{"compound": "clean Mo(110) surface versus an a-SiO2 surface with 4.1 OH groups per nm²", "system": "initial uptake of tricarbonyl(cycloheptatriene)molybdenum after the inhibitor aniline (100 Pa; a layer with a one-molecule gap in each cell wherever it stays), precursor at 10 Pa", "method": "transition-state theory on rev-vdW-DF2//r2SCAN+rVV10 (no better than guessing on published processes)", "remark": "this method missed its lab check on sticking probabilities; first steps on ideal surfaces, not a film's selectivity; one patch of a glass that a learned potential made; the limits are for a further step that takes 1 s or no time; the slab has a lower form; this approach missed its lab check on selectivity; uptake on Mo(110) may be too high; uptake on SiO2 may be too low", "lower bound on the orders of magnitude by which uptake is faster on Mo(110) than on SiO2 at 150 °C": 5.8, "lower bound on the orders of magnitude by which uptake is faster on Mo(110) than on SiO2 at 250 °C": 5.8, "lower bound on the orders of magnitude by which uptake is faster on Mo(110) than on SiO2 at 350 °C": 5.7, "upper bound on log10 of the uptake-rate ratio, Mo(110) to SiO2, at 150 °C": 7.6, "upper bound on log10 of the uptake-rate ratio, Mo(110) to SiO2, at 250 °C": 9.6, "upper bound on log10 of the uptake-rate ratio, Mo(110) to SiO2, at 350 °C": 11.0}